Simulation summary

We ran r²SCAN on a (11-1)-oriented HfZrO4 surface (space group No. 13) and found that its r2SCAN-calculated energy of nondissociative adsorption of H2 is -0.26 eV.
We ran a learned potential, on slabs that it relaxed and DFT didn't on TaRh5Bi2 (space group No. 139) and found that its weighted surface energy ⟨γ⟩ from the Wulff construction (slabs optimised with an ML potential, not with DFT) is 0.89 J/m², its fractional contribution of the dominant facet family to the Wulff surface area, using MLFF-relaxed rather than DFT-relaxed slabs is 65 %, its flatness of the equilibrium crystal shape from slabs relaxed with a machine-learning potential rather than DFT is 4.13, its Wulff shape elongation (MLIP-relaxed slabs, no DFT relaxation) is 1 and its Wulff shape sphericity (MLIP-relaxed slabs, no DFT relaxation) is 0.69.
When YPt4Au4 (space group No. 139) is calculated with r²SCAN, the density is 17.78 g cm⁻³, the energy relative to competing phases is 141 meV atom⁻¹, the crystal binding energy relative to isolated atoms is 4.88 eV/atom and the D(EF) is 0.34 per eV per atom.
We ran HSE06 on ScInSiO5 (space group Pnma) and found that its calculated E_gap is 4.74 eV.
We ran the RPA on the rivals' mixture (on r²SCAN's orbitals) on HgCdSeS (space group No. 24) and found that its RPA energy with respect to decomposition products is 47 meV atom⁻¹.
We ran r²SCAN on the (10-11) surface of InGaTeO6 (space group P321) (remark: may be polar) and found that its surface energy per unit area is 1.27 J/m².
When Ba3As2S6 (space group R3c) is calculated with optB86b-vdW, the density is 4.15 g cm⁻³ and the energy relative to competing phases is 8 meV atom⁻¹.
We ran r²SCAN on Zr7Sn2N6 (space group No. 164) and found that its net magnetic moment μ is 0.00 μ_B/atom.
We ran r²SCAN on the (01-18) surface of LuScZrWRu4 (space group R3m) and found that its surface energy per unit area is 2.23 J/m².
When Ca4Bi6O13 (space group No. 38) is calculated with HSE06, the heat of formation is -1.80 eV/atom.
When anatase TiO2 is calculated with r²SCAN, the elongation of the equilibrium morphology is 1.5, the degree of flatness of the equilibrium particle shape is 1, the percentage area of the main crystallographic form in the equilibrium habit is 92 %, the mean surface energy of the equilibrium morphology is 0.71 J/m², the formation energy E_f of 5 nm NPs is -3.256 eV/atom and the sphericity of the equilibrium crystal shape is 0.85. Experimentally, it has a mean surface energy of 0.7 J/m² (anatase).
We ran r²SCAN on Hf26N35 (space group No. 12) and found that its V/N is 13.2 Å³ per atom.